DFT results

Formula  Space group  Method  Largest longitudinal e [C/m²]  Largest longitudinal d [pC/N]  Largest shear d [pC/N]  Size of hydrostatic d [pC/N]  Largest longitudinal g [mV m/N]  Largest thickness coupling k2 [%]
InGaVF6  P312  r2SCAN+U and HSE06  0.05  1.4  3.3  0.0  19.8  0.0
rhombohedral Mg4TeSe3  R3m, No. 160  r2SCAN+rVV10 and r2SCAN  0.27  5.4  9.1  0.4  86.4  1.5
rhombohedral TlIO3  R3m, No. 160  r²SCAN  1.73  58.3  86.0  46.6  309  42.7
orthorhombic BeHgS2  Pna21, No. 33  r²SCAN  0.30  3.6  8.1  1.0  31.1  0.5
trigonal SnNiZnF6  P312, No. 149  r2SCAN+U and HSE06  0.30  9.3  20.8  0.0  59.4  0.5
tetragonal ZnMgS2  I-42d, No. 122  r²SCAN  0.27  3.5  6.8  0.0  52.2  0.9
orthorhombic PtGeS  Pca21, No. 29  r²SCAN  0.27  1.6  2.9  0.1  8.2  0.1
monoclinic CdAg2SiTeS3  Cm, No. 8  r²SCAN  0.30  8.3  16.8  1.0  94.2  1.2
Hf3O3N2  Cm  r²SCAN  0.66  2.5  3.1  1.6  14.2  0.8
tetragonal Ga2SiS  I-42d, No. 122  r²SCAN  0.46  4.3  8.1  0.0  34.3  1.2
triclinic Bi2O5S  P1, No. 1  r²SCAN  3.85  52.2  70.5  44.3  130  43.0
tetragonal TiZnN2  I-42d, No. 122  r²SCAN  0.17  1.0  4.0  0.0  8.1  0.1